First-principles data

| crystal | case | theory | remark | result |
|---|---|---|---|---|
| amorphous SiO2 with 4.1 OH per nm² | etch step (*O)SiF3 + FNO(g) → *ONO + SiF4(g) (FNO breaking the last Si-O back bond; once the site has reacted with 2 HF), at the Si that starts bonded to F at 1.56, F at 1.57, F at 1.57 and O at 1.60 Å, whose 1.60 Å bond breaks, 1.45 nm² cell | r²SCAN+rVV10 | this method missed its lab check on barriers; a lower path may exist; one patch of a glass that a learned potential made; one site of one small amorphous model; the surface is metastable, as it has a lower form | activation barrier relative to the adsorbed reactants 0.35 eV; saddle-point energy relative to the separated-reactant asymptote -0.10 eV; reverse activation energy from an intermediate 0.41 eV; overall energy barrier (largest increase from any state to a subsequent one, including desorption) 0.54 eV |
| bare Si(001)-2×1 surface with one Ge atom buried just below the reaction site | reaction PH3(g) → PH2* + H* (dissociative adsorption) at the two atoms of one dimer (bare Si and bare Si), 2.36 nm² surface cell | rev-vdW-DF2//r²SCAN+rVV10 | r2SCAN+rVV10 missed its lab check on barriers | activation barrier relative to the adsorbed state 0.70 eV; ΔETS with reactants at infinite separation as reference -0.46 eV; barrier for the reverse reaction 1.69 eV |
| 2×1-reconstructed Si(001) with all other surface sites terminated by Cl | reaction AlCl3(g) → AlCl2* + Cl* (dissociative adsorption) at the two atoms of one dimer (bare Si and bare Si), 2.36 nm² supercell | HSE06-D3(BJ)//r²SCAN+rVV10 with a ωB97M-V cluster correction | r2SCAN+rVV10 missed its lab check on barriers | energy barrier relative to the adsorbed reactants 0.10 eV; saddle-point energy relative to the reactant asymptote -1.93 eV; activation energy of the backward reaction 0.10 eV |
| β-Si3N4(0001) slab carrying 6.0 OH and 6.0 NH surface groups per nm² | reaction Mo(MeCp)(CO)2(NO) → Mo(MeCp)(CO)(NO)* + CO (Mo(MeCp)(CO)2(NO) = dicarbonyl(methylcyclopentadienyl)(nitrosyl)molybdenum), 1.50 nm² supercell | optB88-vdW//r²SCAN+rVV10 | r2SCAN+rVV10 missed its lab check on barriers; a lower path may exist; the slab has a lower form | activation energy from the adsorbed state 1.56 eV; ΔE‡ relative to the separated reactants 0.66 eV |